Simulation summary

- TiVO4 (space group I-4m2): PBE a-axis lattice constant 3.771 Å, unit-cell edge length c 9.576 Å, theoretical density 3.970 g cm⁻³, mean NN distance 1.929 Å, minimum atomic pair distance r_min 1.922 Å